| Formula | Method | net atomic charge of Hf in the first product by Hirshfeld partitioning [e] | Distance between the newly bonded N and H atoms in the second product [Å] | Mayer bond order (MBO) of the newly formed N–H bond in the second product | Hirshfeld charge on N in the second product [e] |
|---|---|---|---|---|---|
| gas-phase abstraction reaction of Hf(CH3O)4 with NH2 to give Hf(CH3O)3(HCHO) and NH3 | ωB97X-D3(BJ) | 0.89 | 1.01 | 1.00 | -0.33 |